First-principles data

orthorhombic CuGaCrO$_{4}$ (#74) was studied in r²SCAN+U, where its incompressibility equals 203 GPa.
tetragonal VO(NO$_{3}$)$_{2}$ (#130) was studied in r²SCAN+U+rVV10 (remark: the magnetic order is undecided), where its maximum local moment m$_{max}$ equals 0.73 Bohr magnetons, its spontaneous magnetization equals 0.00 T and its ferromagnetic stabilization energy relative to the lowest competing magnetic order equals 0.0 meV per magnetic atom.
NiPd (P4/mmm) was studied in r²SCAN, where its mean atomic volume equals 13 A^3/atom.
Within r²SCAN, orthorhombic Ni$_{9}$Ge (#38) is found to have a total magnetic moment per atom of 0.5 μB per atom.
orthorhombic Ba$_{2}$GeTe$_{2}$Se$_{2}$ (#62) was studied in r²SCAN+rVV10, where its ΔH$_{f}$ equals -1.4 eV per atom.
In experiments on Al2O3 (α, R-3c), the formation enthalpy is -1675.7 kJ/mol. Within r²SCAN, theta-Al$_{2}$O$_{3}$ (#12) (nonmagnetic calculation) is found to have a ΔH$_{f}$ of -3.3 eV per atom.
orthorhombic ZnTiN$_{2}$ (#26) was studied in DD-r²SCANH with spin-orbit coupling, where its calculated bandgap equals 3.2 eV.
Within r²SCAN, tetragonal Hf$_{4}$W$_{14}$Bi (#123) (nonmagnetic calculation) is found to have a density of 16.49 g/cc, a cohesive energy of the solid of 7.31 eV per atom and a Fermi-level density of states of 0.40 per eV per atom.
A (10-10)-oriented surface of hexagonal Cr$_{6}$SbSe$_{5}$ (#189) was studied in r²SCAN+rVV10, where its WF equals 4.5 eV.
orthorhombic Be$_{4}$SiO$_{3}$N$_{2}$ (#36) was studied in r²SCAN, where its ΔH$_{f}$ equals -2.3 eV per atom.
monoclinic HgAuTe$_{2}$ (#12) was studied in the RPA on a second structure type (on r²SCAN's orbitals), where its relative energy ΔE of the chalcopyrite structure (RPA) equals 80 meV/atom and its unsigned energy difference vs. the chalcopyrite structure (RPA) equals 80 meV/atom.
Within r²SCAN+U+rVV10, VMoF8 (P-1) is found to have a ΔH$_{f}$ of -2.8 eV per atom.
Within r²SCAN, Na3Cu4O8 (C2/m) is found to have a mean atomic volume of 12 A^3/atom.
Within r²SCAN, hexagonal NaBaP (#194) is found to have an incompressibility of 35 GPa.
Within r²SCAN, tetragonal W$_{2}$RhZn (#129) (nonmagnetic calculation) is found to have a mean atomic volume of 15 A^3/atom.
Within r²SCAN, orthorhombic W$_{3}$O$_{5}$ (#63) is found to have a density of 11.17 g/cc, a formation energy with respect to competing phases of 311 meV/atom, a cohesive energy of the solid of 6.42 eV per atom and a Fermi-level density of states of 0.24 per eV per atom.
Within r²SCAN, orthorhombic DyMo$_{2}$Fe$_{10}$ (#71) is found to have an elastic shear modulus of 77 GPa and a modulus of elasticity in tension of 198 GPa.
tetragonal Nd$_{4}$CuMn$_{3}$P$_{3}$O$_{4}$Te (#129) was studied in r²SCAN (remark: 4f moments left out), where its maximum local moment m$_{max}$ equals 3.69 Bohr magnetons, its spontaneous magnetization equals 0.00 T and its ferromagnetic stabilization energy relative to the lowest competing magnetic order equals -505 meV per magnetic atom.
monoclinic Cu$_{2}$NbO$_{3}$ (#13) was studied in r²SCAN, where its calculated bandgap equals 0.0 eV.
A (20-1)-oriented surface of monoclinic TcNi$_{2}$B$_{2}$ (#12) (nonmagnetic calculation) was studied in r²SCAN, where its WF equals 5.2 eV.
KCN (P1) was studied in r²SCAN, harmonic, where its lowest Γ-point optical phonon frequency (r2SCAN, negative if imaginary) equals 42 cm⁻¹, its largest vibrational wavenumber at the Brillouin-zone centre (r2SCAN, LO shift omitted) equals 2092 cm⁻¹, its lowest cell-doubling phonon frequency (r2SCAN, negative if imaginary) equals -16 cm⁻¹ and its maximum phonon energy ħω_max (r²SCAN) equals 2164 cm⁻¹.
Within r²SCAN+rVV10, hexagonal GaP$_{3}$N$_{6}$ (#191) is found to have a calculated minimum direct band gap of 2.79 eV.
Within r²SCAN, CsCl-type TiBe is found to have a density of 3.76 g/cc, a cohesive energy of the solid of 4.40 eV per atom and a Fermi-level density of states of 0.239 per eV per atom.
Be3WMo2N6 (Cm) was studied in HSE06, where its calculated bandgap equals 1.9 eV.
Within r²SCAN+rVV10, orthorhombic MgSnO (#47) is found to have a total magnetic moment per atom of 0.0 μB per atom.
monoclinic Co$_{2}$In$_{2}$ZrTeO$_{10}$ (#4) was studied in r²SCAN+U+rVV10, where its ΔH$_{f}$ equals -1.9 eV per atom.
Within r²SCAN+rVV10, orthorhombic RuO$_{3}$ (#62) is found to have a maximum local moment m$_{max}$ of 0.52 Bohr magnetons, a spontaneous magnetization of 0.00 T, a modulus of the electron spin polarization P(E$_{F}$) of 0.00 % and a ferromagnetic stabilization energy relative to the lowest competing magnetic order of -8.2 meV per magnetic atom.
orthorhombic Sr$_{2}$Th$_{4}$H$_{13}$ (#25) was studied in r²SCAN, where its ΔH$_{f}$ equals -0.6 eV per atom.
Within r²SCAN, orthorhombic Nb$_{2}$MnCoSi$_{2}$ (#26) is found to have an energy of the lowest non-altermagnetic order relative to the lowest altermagnetic order of -15.0 meV per magnetic atom.
Within r²SCAN+U, monoclinic FeScRuO$_{5}$ (#14) is found to have a maximum local moment m$_{max}$ of 3.69 Bohr magnetons, a spontaneous magnetization of 0.00 T and a ferromagnetic stabilization energy relative to the lowest competing magnetic order of -116 meV per magnetic atom.
tetragonal KCuMnS$_{2}$ (#119) was studied in HSE06, where its calculated minimum direct band gap equals 3.04 eV.
trigonal MgBeSe$_{2}$ (#156) was studied in r²SCAN+rVV10, where its ΔH$_{f}$ equals -1.2 eV per atom.